* Y3Zr4O12F (space group R3), H_i defect: r²SCAN, against HSE06's band edges defect's donor level, below the conduction-band bottom 2.00 eV, defect's acceptor level, above the valence-band top 3.89 eV, defect's deepest level, from the nearer band edge 2.00 eV, formation energy of interstitial H⁺ at the valence-band top, from H2 gas -1.99 eV
* BaMgBeTe3 (space group Cmcm): r2SCAN meta-GGA energy of formation -1.14 eV per atom
* RhPtGe4(102) surface (space group P4/mmm): r2SCAN meta-GGA surface energy 0.95 J/m²
* PbSc2ZrS6 (space group C2/m): r²SCAN+rVV10 density 3.95 g/cm³, energy above competing phases 12 meV/atom, cohesive energy 5.37 eV/atom
* PdAuRe2N4 (space group P-6m2): r2SCAN meta-GGA bulk modulus 282 GPa
* Mg2NiIr5B2(310) surface (space group P4/mbm): r2SCAN meta-GGA surface energy 2.35 J/m²
* AcAlO3(310) surface (space group Pm-3m): r2SCAN meta-GGA surface energy 1.76 J/m²
* NaBiTiO4 (space group P21/c): r2SCAN meta-GGA holes' least distance to the next band, among the states near their edge 0.00 eV, distance from the holes' edge to the other spin's 0.00 eV
* CaSiF6 (space group Pn-3): r2SCAN meta-GGA density 2.64 g/cm³, cohesive energy 5.27 eV/atom [experiment: CaSiF6 (phase not stated): density 2.66 g/cm³ (291 K)]
* YHf6N9 (space group R-3), start: r²SCAN: GW (G₀W₀@r²SCAN) calculated band gap 2.71 eV
* CaCoSi(001) surface (space group P4/nmm), slab: large: r2SCAN meta-GGA adsorption energy of H by r2SCAN -0.20 eV, adsorption energy of N by r2SCAN -1.33 eV, adsorption energy of H less that of N by r2SCAN 1.13 eV
* Zr6C5O (space group C2/m): RPBE adsorption energy of H by RPBE -0.15 eV
* Al15Ti8O36(AsO4) (space group Pm): HSE06 hybrid DFT density 3.79 g/cm³
* Na2PdPtIn (space group Imm2), (100) surface: RPBE (remark: on (100), C next to Pd and Pt, O to In and Na) barrier to splitting adsorbed CO2 in RPBE 1.83 eV, barrier to splitting gaseous CO2 in RPBE 1.37 eV, energy of CO2's fragments side by side in RPBE 1.30 eV, transition-state energy for splitting CO2 in RPBE 1.37 eV
* Zn8Hf12N9 (space group P3), no spin: r2SCAN meta-GGA energy of formation -1.18 eV per atom
* Y2BeTe4 (space group Pnma): HSE06 hybrid DFT calculated band gap 1.87 eV